DFT results

| Crystal | System | Functional | Remark | Open-circuit LA velocity along c, v_L^D [km/s] |
|---|---|---|---|---|
| wurtzite AlN:La with 16.7% cation substitution and La columns running along the c axis | Al40La8N48 supercell, zero stress | r2SCAN+rVV10 | - | 9.43 |
| wurtzite AlN with Mg on 4.17% of the cation sites and Si on 4.17% of the cation sites | stress-free, one quasi-random Al44Mg2Si2N48 cell | r2SCAN+rVV10 | - | 11.13 |
| wurtzite GaN with Ca on 12.5% of the cation sites and Si on 12.5% of the cation sites | stress-free, one quasi-random Ga36Ca6Si6N48 cell | DFT-PBEsol | not checked against measurements | 7.64 |
| wurtzite Al0.67Sc0.33N with B on 8.33% of the cation sites | (0001) film at -3% biaxial strain, one quasi-random Al28Sc16B4N48 cell | DFT-r2SCAN | not checked against measurements | 8.85 |
| wurtzite Al0.75Sc0.25N with Zr on 6.25% of the cation sites and compensating vacancies on 2.08% of the cation sites | (0001) film at +2% biaxial strain, one quasi-random Al32Sc12Zr3N48 cell | DFT-PBEsol | not checked against measurements | 7.96 |
| (Li, Al)-codoped w-ZnO with Li on 16.7% and Al on 16.7% of cation sites | unstressed, disorder represented by a single Zn32Li8Al8O48 quasirandom cell | DFT-r2SCAN | not checked against measurements | 6.40 |
| wurtzite AlN with 8.33% Gd on the cation sublattice | (0001) film, biaxial strain ε = +3%, one quasi-random cation arrangement in an Al44Gd4N48 cell | DFT-r2SCAN | not checked against measurements | 9.13 |
| wurtzite GaN with La on 33.3% of the cation sites | stress-free, one quasi-random Ga32La16N48 cell | DFT-r2SCAN | not checked against measurements | 5.86 |
| wurtzite GaN with 25% Dy on the cation sublattice | unstressed, disorder represented by a single Ga36Dy12N48 quasirandom cell | DFT-HSE06 | not checked against measurements | 6.28 |
| wurtzite AlN with C on 4.17% of the anion sites and O on 4.17% of the anion sites | stress-free, Al48C2N44O2 cell | DFT-HSE06 | - | 10.97 |
| (Mg, Hf)-codoped w-GaN with Mg on 8.33% and Hf on 8.33% of cation sites | (0001) film, biaxial strain ε = 0%, one quasi-random cation arrangement in a Ga40Mg4Hf4N48 cell | DFT-PBEsol | not checked against measurements | 7.11 |
| wurtzite Al0.75Sc0.25N with 8.33% Y on the cation sublattice | (0001) film, biaxial strain ε = -1%, one quasi-random cation arrangement in an Al32Sc12Y4N48 cell | DFT (LDA) | not checked against measurements | 8.62 |
| wurtzite GaN with 45.8% Sc on the cation sublattice | unstressed, disorder represented by a single Ga26Sc22N48 quasirandom cell | DFT-HSE06 | not checked against measurements | 6.89 |
| wurtzite Zn0.67Mg0.33O with Li on 8.33% of the cation sites and compensating vacancies on 4.17% of the O sites | stress-free, one quasi-random Zn28Mg16Li4O46 cell | r2SCAN+rVV10 | not checked against measurements | 6.60 |
| (Li, Ta)-codoped w-AlN with Li on 4.17% and Ta on 4.17% of cation sites | unstressed, disorder represented by a single Al44Li2Ta2N48 quasirandom cell | DFT-PBEsol | - | 9.59 |
| wurtzite AlN with 4.17% Sc on the cation sublattice | unstressed, disorder represented by a single Al46Sc2N48 quasirandom cell | r2SCAN+rVV10 | - | 10.86 |